DFT results

C12H9CdN3O4 (space group P-1)
functional: HSE06
theoretical minimum direct band gap: 4.23 eV
theoretical E_g (with SOC): 4.23 eV